DFT results

When Al₂InCu₃ (space group P4/mmm) is calculated with optB88-vdW (remark: doubtful: it relaxed to a cell whose proportions differ from the given one's by over 8%), the E_f is -0.04 eV/atom.